crystal; symmetry; system; method; remark; result
amorphous In-Zn oxide (In:Zn = 2:1); -; "O atom (bonded to 3 In and 1 Zn; 3.76 Å from the defect) at an O vacancy holding one H (charge +1; as H on metal; the missing O was bonded to 2 In and 2 Zn; nearest metals Zn at 2.2 Å, Zn at 2.3 Å, In at 2.3 Å, In at 2.6 Å and In at 3.0 Å)"; r2SCAN; "such values missed their lab check; a learned potential made the glass"; "C_Q (e²qQ/h) of ¹⁷O -3.56 MHz; EFG asymmetry parameter η 0.72"
WCl5 on an otherwise clean Cu(100) surface; -; molecularly adsorbed at 0.99 per nm²; r2SCAN+rVV10; -; "closest bonding distance of adsorbate W to surface Cu 2.73 Å; closest bonding distance of adsorbate Cl to surface Cu 2.29 Å; largest change in W–Cl bond distance upon adsorption 0.239 Å"
gallium mononitride (GaN); -; F interstitial paired with a substitutional Li impurity at the Ga site (F_i–Li_Ga), μ_tot(q = 0) = 1 μB, μ_tot(q = -1) = 0 μB; r2SCAN; "the same atoms are lower as another defect; such barriers missed their lab check, and real ones can be far lower"; classical electron-capture energy barrier from the crossing of the configuration-coordinate curves, initial charge 0 0.53 eV
the reaction Al(CH3)* + H* → Al* + CH4* on Rh(100); -; -; rev-vdW-DF2; this method puts whole depositions too far uphill; surface reaction energy ΔE, each adsorbate in its own cell 0.35 eV
gallium zinc oxide (amorphous, 1 Ga per 1 Zn); -; "Ga atom (bonded to 5 O; 3.85 Å from the defect) at interstitial H (charge -1; as H on metal; nearest metals Zn at 1.6 Å, Zn at 1.7 Å, Ga at 3.2 Å, Ga at 3.2 Å and Ga at 3.5 Å)"; r2SCAN; "such values missed their lab check; a learned potential made the glass; usually not the lowest form at this charge; includes a lasting rearrangement of the glass"; "C_Q(⁷¹Ga) 10.5 MHz; EFG asymmetry parameter η 0.57"
a single Mg adatom on TiN(111), with a full layer of F in the places of the next N; -; unreacted with the surface; r2SCAN+rVV10; "this method missed its lab check; an idealized termination"; energy required to remove the adatom from the surface to vacuum as a free atom 0.13 eV
cubic molybdenum (Mo); Im-3m, no. 229; interstitial B paired with interstitial N, 108-atom host supercell; RPBE on rescaled r2SCAN geometries; "not checked against measurements; the interaction reaches far, so further shells and periodic images may matter; only an order of magnitude, with no vibrational entropy"; "log₁₀ K_eq for the pairing reaction X + Y ⇌ XY at 100 °C (dilute limit, concentrations normalized per host atom) 5.8; log₁₀ K_eq for the pairing reaction X + Y ⇌ XY at 400 °C (dilute limit, concentrations normalized per host atom) 3.5"
the gas-phase oxidative addition PtCl2(CO) + H2S → PtH(SH)Cl2(CO); -; -; CCSD(T)//ωB97X-D3(BJ); "the same calculation in ωB97M-V missed its lab check on transition metals' reaction enthalpies; a species has a lower, rearranged form"; enthalpy of reaction at 298 K -29.7 kJ mol⁻¹
SiH2Cl2(ads) → SiHCl2(ads) + H(ads) on Si-terminated CoSi2(111) at an EtCp precoverage of 3.4 nm⁻²; -; 1.49 nm² of surface per periodic cell; harmonic transition-state theory on RPBE//rev-vdW-DF2; "the layer has a lower arrangement that the search missed; the barrier may be too high, as the path starts above the reactants' lowest state; DFT didn't follow the whole path; the reactant is unbound in this method, so this means little"; "base-10 logarithm of the forward reaction rate constant in s⁻¹ at 200 °C 2.8; base-10 logarithm of the forward reaction rate constant in s⁻¹ at 300 °C 4.3; base-10 logarithm of the forward reaction rate constant in s⁻¹ at 400 °C 5.3"
tetragonal lead(II) titanate; -; substitutional Br impurity at the O site (Br_O), site 1b, first coordination shell 1 × Ti, average site–Ti distance 1.76 Å; r2SCAN with HSE06 band edges + a polaron self-interaction correction; this method missed its lab check on levels; "ZPL (h⁺ capture at q = 0) 2.64 eV; reorganisation energy λ for hole capture by a centre of charge 0 0.61 eV; average phonon energy for hole capture in charge state 0 85 meV; S (Huang–Rhys, lower bound) for h⁺ capture at q = 0 7.2; ΔE_b (classical, nonradiative hole capture, q = 0) 1.69 eV; PL band width W(300 K) for hole capture by the 0 state 0.56 eV"
amorphous 2:1:2 indium-gallium-zinc oxide; -; O atom (bonded to 1 In, 1 Ga and 2 Zn at 1.91 to 2.19 Å), sample 6, generated by quenching, no defect introduced; r2SCAN with semicore states; "such values missed their lab check; a learned potential made the glass"; C_Q (e²qQ/h) of ¹⁷O 2.01 MHz
the first transition state in the aqueous oxidation of the Si-Si bond of SiH(OH)-Si on an edge of a ten-atom cage cut from silicon and capped with H, as on a (100) face (a cluster model of silicon) by H2O2 with NH3; -; "3 further explicit waters, etchant at 1 mol/L, its parts already together, multistep oxidation; at this point: Si-O forms"; B3LYP-D4/C-PCM; -; "length of the Si–Si bond to the leaving group 2.391 Å; magnitude of the imaginary frequency ν‡ 127 cm^-1; silicon–oxygen separation along the forming bond 2.389 Å; ∠(forming bond, bond to LG) 174 deg"
4H-carborundum; -; substitutional Ti impurity at the Si site paired with a C-on-Si antisite defect (Ti_Si–C_Si), 4H polytype, charge -1, spin 1/2, on the quasi-cubic site of Si and the quasi-cubic site of Si, about C1 symmetry, nucleus: Si with 4 C at 1.84 to 1.90 Å, 3.17 Å from the atom with the most spin; DD-PBE0 on HSE06 geometries; -; Voronoi spin population of the atom 0.008 electrons
α-AlF3(01-12) with one added AlF3 unit; -; ligand transfer F* + Al(NMe2)3 → NMe2* + AlF(NMe2)2, which hands NMe2 to the added Al atom (originally bonded to 5 F), 1.92 nm² cell; HSE06-D3(BJ)//r2SCAN+rVV10; not checked against measurements; "reactant adsorption energy before reaction (negative means binding) -2.76 eV; ΔE_r between separated reactants and separated products, surface in its lowest-lying structure found -0.78 eV"
gallium zinc oxide (amorphous, 1 Ga per 5 Zn); -; "Zn atom (bonded to 4 O; 3.48 Å from the defect) (the higher in coupling of 2 such) at an O vacancy with one H 2.8 Å away (charge -1; as H on metal; the missing O was bonded to 1 Ga and 2 Zn; the metals nearest to the vacant site are Zn at 1.5 Å, Ga at 1.6 Å, Zn at 1.9 Å, Zn at 3.2 Å and Zn at 3.5 Å)"; LAK on r2SCAN geometries; "such values missed their lab check; a learned potential made the glass; metals trap two of the electrons, and in HSE06 such forms are almost never as stable as charge +1"; zinc-67 quadrupolar coupling C_Q 21.0 MHz
SiHCH3* → CH3* + SiH* on Si/Ti-terminated Ti5Si3(0001); -; -; r2SCAN+rVV10//rev-vdW-DF2; "the same calculation in rev-vdW-DF2 missed its lab check; run without spin, with rev-vdW-DF2's change with spin added; the program warned about an electronic state; the barrier may be too low, as DFT didn't follow the whole path"; energy barrier for the surface reaction from the adsorbed initial state 1.14 eV